1. MeSO3H adsorbed on amorphous HfO2 with 6.7 OH per nm², coverage 0.84 per nm², reacted: split into CH3SO3 (on Hf) and H (on O), 1 O-H bond opened: RPBE-D3//r2SCAN+rVV10 (remark: not checked against measurements; one small patch, and a learned potential made the glass; other products may be lower) reactive adsorption energy from the gas (negative if exothermic) -1.78 eV
2. CH$_{3}$N(CH)CH$_{2}$(ads) → CH$_{3}$N(C)CH$_{2}$(ads) + H(ads) on Ni-terminated δ-Ni$_{2}$Si(100) (axes b < a < c): rev-vdW-DF2 (remark: not checked against measurements) reaction energy (each species adsorbed separately) 0.61 eV
3. NH$_{3}$⁺ + Si dissociation channel of gaseous Si(NH$_{3}$)⁺: ωB97M-V//ωB97X-D3(BJ) (remark: not checked against measurements) dissociation energy at 0 K 4.75 eV
4. the gas-phase dissociative ionization e⁻ + SeOF3 → SeF3 + O⁺ + 2 e⁻: ωB97M-V//ωB97X-D3(BJ) (remark: not checked against measurements) thermochemical threshold energy at 0 K 16.37 eV